| Formula | Symmetry | Functional | Superconducting transition temperature from anisotropic Eliashberg theory [K] |
|---|---|---|---|
| tetragonal Sc8CdS4 | No. 87 | anisotropic Eliashberg theory in PBEsol | 0.4 |